Computed values

| formula | symmetry | theory | result |
|---|---|---|---|
| In2Te2S | I4_1md | r2SCAN+rVV10 | electrons per atom (filled shells, In 5s) 1.1; band centre from the valence band top (filled shells, In 5s) -5.98 eV; electrons per atom (filled shells, In 5p) 1.6; electrons per atom (filled shells, Te 5s) 1.7; band centre from the valence band top (filled shells, Te 5s) -10.73 eV; electrons per atom (filled shells, Te 5p) 4.3 |
| Ce2NiN2 | I4/mmm | r2SCAN | electrons per atom (filled shells, N 2p) 3.9; band centre from the Fermi level (filled shells, N 2p) -3.68 eV |
| NaAg2AlF6 | R-3 | r2SCAN | electrons per atom (filled shells, Ag 4d) 10; band centre from the valence band top (filled shells, Ag 4d) -0.37 eV; electrons per atom (filled shells, Al 3p) 0.5; band centre from the valence band top (filled shells, Al 3p) -4.80 eV; electrons per atom (filled shells, F 2p) 5.7; band centre from the valence band top (filled shells, F 2p) -3.57 eV |
| BaIn2P2 | P2_1/c | r2SCAN+rVV10 | electrons per atom (filled shells, Ba 5p) 6.0; band centre from the valence band top (filled shells, Ba 5p) -13.51 eV; electrons per atom (filled shells, In 5s) 1.1; band centre from the valence band top (filled shells, In 5s) -5.72 eV; electrons per atom (filled shells, In 5p) 1.9; electrons per atom (filled shells, P 3p) 4.1 |
| Sr3Pt2Sn4 | C2/m | r2SCAN | electrons per atom (filled shells, Pt 5d) 9.2; band centre from the Fermi level (filled shells, Pt 5d) -3.27 eV; electrons per atom (filled shells, Sn 5s) 1.6; band centre from the Fermi level (filled shells, Sn 5s) -7.41 eV; electrons per atom (filled shells, Sn 5p) 3.2; band centre from the Fermi level (filled shells, Sn 5p) -2.51 eV |
| Y6MgRh2 | Immm | r2SCAN | electrons per atom (filled shells, Y 4d) 2.0; band centre from the Fermi level (filled shells, Y 4d) -1.46 eV; electrons per atom (filled shells, Rh 4d) 8.5; band centre from the Fermi level (filled shells, Rh 4d) -2.62 eV |
| KZnAs | P6_3/mmc | r2SCAN+rVV10 | electrons per atom (filled shells, K 3p) 6.0; band centre from the valence band top (filled shells, K 3p) -14.46 eV; electrons per atom (filled shells, Zn 3d) 10; band centre from the valence band top (filled shells, Zn 3d) -7.15 eV; electrons per atom (filled shells, As 4s) 1.8; band centre from the valence band top (filled shells, As 4s) -10.50 eV |
| MnPt2Sn4 | R-3m | r2SCAN | electrons per atom (filled shells, Mn 3d) 5.5; band centre from the Fermi level (filled shells, Mn 3d) -3.38 eV; electrons per atom (filled shells, Pt 5d) 9.0; band centre from the Fermi level (filled shells, Pt 5d) -4.08 eV; electrons per atom (filled shells, Sn 5s) 1.5; band centre from the Fermi level (filled shells, Sn 5s) -7.59 eV |
| KCeF5 | Immm | r2SCAN | electrons per atom (filled shells, F 2p) 5.5; band centre from the valence band top (filled shells, F 2p) -1.03 eV |
| La6Rh3Pd | P2_1/m | r2SCAN | electrons per atom (filled shells, Pd 4d) 9.3; band centre from the Fermi level (filled shells, Pd 4d) -3.26 eV |
| KCrSnS4 | Pm | r2SCAN | electrons per atom (filled shells, K 3p) 6.0; band centre from the valence band top (filled shells, K 3p) -13.37 eV; electrons per atom (filled shells, Cr 3d) 4.6; band centre from the valence band top (filled shells, Cr 3d) -1.67 eV; electrons per atom (filled shells, Sn 5s) 1.2; band centre from the valence band top (filled shells, Sn 5s) -7.65 eV |
| BaSb2Se4 | Cmcm | r2SCAN+rVV10 | electrons per atom (filled shells, Ba 5p) 6.0; band centre from the valence band top (filled shells, Ba 5p) -13.12 eV; electrons per atom (filled shells, Sb 5s) 1.9; band centre from the valence band top (filled shells, Sb 5s) -8.57 eV; electrons per atom (filled shells, Sb 5p) 2.4; electrons per atom (filled shells, Se 4p) 4.8 |
| Sr2LaRhO6 | P2_1/c | r2SCAN | electrons per atom (filled shells, La 5d) 1.3; band centre from the Fermi level (filled shells, La 5d) -3.14 eV; electrons per atom (filled shells, La 4f) 0.3; band centre from the Fermi level (filled shells, La 4f) -2.16 eV; electrons per atom (filled shells, Rh 4d) 6.6; band centre from the Fermi level (filled shells, Rh 4d) -4.30 eV |
| Rb2BaPaSe4 | P2/m | r2SCAN+rVV10 | electrons per atom (filled shells, Rb 4p) 6.0; band centre from the valence band top (filled shells, Rb 4p) -11.80 eV; electrons per atom (filled shells, Ba 5p) 6.0; band centre from the valence band top (filled shells, Ba 5p) -13.21 eV; electrons per atom (filled shells, Pa 6d) 2.4; electrons per atom (filled shells, Pa 5f) 1.8 |
| Ca4Ag3Sn | Pmm2 | r2SCAN | electrons per atom (filled shells, Ag 4d) 9.9; band centre from the Fermi level (filled shells, Ag 4d) -5.02 eV; electrons per atom (filled shells, Sn 5s) 1.7; band centre from the Fermi level (filled shells, Sn 5s) -7.25 eV; electrons per atom (filled shells, Sn 5p) 4.0; band centre from the Fermi level (filled shells, Sn 5p) -1.80 eV |
| CrTiO4 | P2_1/c | r2SCAN+U | electrons per atom (filled shells, Cr 3d) 3.9; band centre from the Fermi level (filled shells, Cr 3d) -3.23 eV; electrons per atom (filled shells, Ti 3d) 1.8; band centre from the Fermi level (filled shells, Ti 3d) -4.05 eV; electrons per atom (filled shells, O 2p) 4.9; band centre from the Fermi level (filled shells, O 2p) -3.32 eV |
| La3Cu4 | Cmcm | r2SCAN | electrons per atom (filled shells, La 5d) 2.4; band centre from the Fermi level (filled shells, La 5d) -1.82 eV; electrons per atom (filled shells, La 4f) 0.2; band centre from the Fermi level (filled shells, La 4f) -1.61 eV; electrons per atom (filled shells, Cu 3d) 9.7; band centre from the Fermi level (filled shells, Cu 3d) -3.21 eV |
| YTi2Ru3 | P4/mmm | r2SCAN | electrons per atom (filled shells, Y 4d) 2.2; band centre from the Fermi level (filled shells, Y 4d) -2.15 eV; electrons per atom (filled shells, Ti 3d) 2.7; band centre from the Fermi level (filled shells, Ti 3d) -2.31 eV; electrons per atom (filled shells, Ru 4d) 7.4; band centre from the Fermi level (filled shells, Ru 4d) -2.31 eV |
| C7H7NO3 | P-1 | r2SCAN+rVV10 | electrons per atom (filled shells, N 2p) 1.9; band centre from the valence band top (filled shells, N 2p) -7.97 eV |
| Nd2Cu(SO4)2(TeO3)2 | P-1 | r2SCAN+U | electrons per atom (filled shells, Te 5p) 1.9; band centre from the valence band top (filled shells, Te 5p) -3.90 eV; electrons per atom (filled shells, S 3p) 1.2; band centre from the valence band top (filled shells, S 3p) -6.43 eV; electrons per atom (filled shells, O 2p) 4.9; band centre from the valence band top (filled shells, O 2p) -2.79 eV |
| C16H16N2O5S | P-1 | r2SCAN+rVV10 | electrons per atom (filled shells, C 2p) 2.7; band centre from the valence band top (filled shells, C 2p) -5.05 eV; electrons per atom (filled shells, H 1s) 0.7; band centre from the valence band top (filled shells, H 1s) -6.00 eV; electrons per atom (filled shells, O 2p) 4.6; band centre from the valence band top (filled shells, O 2p) -3.90 eV |
| Ba2Ir2In | Immm | r2SCAN | electrons per atom (filled shells, Ba 5p) 5.9; band centre from the Fermi level (filled shells, Ba 5p) -13.58 eV; electrons per atom (filled shells, Ir 5d) 8.4; band centre from the Fermi level (filled shells, Ir 5d) -2.07 eV; electrons per atom (filled shells, In 5s) 1.5; band centre from the Fermi level (filled shells, In 5s) -5.75 eV |
| SiO2 (silica) | C2/m | r2SCAN | electrons per atom (filled shells, Si 3p) 0.9; band centre from the valence band top (filled shells, Si 3p) -4.78 eV; electrons per atom (filled shells, O 2p) 5.2; band centre from the valence band top (filled shells, O 2p) -2.88 eV |
| CsOsRhP2 | I-4m2 | r2SCAN | electrons per atom (filled shells, Cs 5p) 6.0; band centre from the Fermi level (filled shells, Cs 5p) -9.42 eV; electrons per atom (filled shells, Os 5d) 7.2; band centre from the Fermi level (filled shells, Os 5d) -2.97 eV; electrons per atom (filled shells, Rh 4d) 8.3; band centre from the Fermi level (filled shells, Rh 4d) -3.24 eV |